DFT results

Task: estimate the HSE06 result for Co migration by the interstitial mechanism in rutile GeO2 (P42/mnm) (path: the lowest for long-range travel along one line, charge +3) (remark: a change of spin could lower the barrier; a rival form or path lies close; not checked against measurements).
Answer: migration volume (positive if pressure raises the barrier) -1.5 Å³, slope of the migration barrier with tensile biaxial strain in the (001) plane 380 meV/%, slope of the migration barrier with tensile strain under uniaxial stress along [100] (minimum over orientations) 93 meV/% and slope of the migration barrier with tensile strain under uniaxial stress along [100] (maximum over orientations) 116 meV/%